DFT results

1. Fe2TiO5 [Cmcm], (001) surface, ending in Fe over O, from the bulk band edges: HSE electron affinity χ 2.9 eV
2. TlSnPS4 [Pna21], (100) face, top layer S, then S and Tl, from the bulk band edges: HSE electron affinity χ 3.4 eV
3. H-type La2Si2O7 [P-1], (100) surface, ending in O over Si, O, LaO, La, 6 O, LaSi, 2 Si and O, from the bulk band edges: HSE electron affinity χ 1.4 eV
4. glaserite-type K3YV2O8, (01-12) face, top layer O, then KO, from the bulk band edges: r²SCAN electron affinity χ 3.0 eV